Calculated properties

According to r2SCAN+rVV10, a Sn atom (bonded to 2 Cl) of gaseous tin dichloride (SnCl2) (gas phase, single molecule) has a bond length Sn-Cl of 2.37 Å.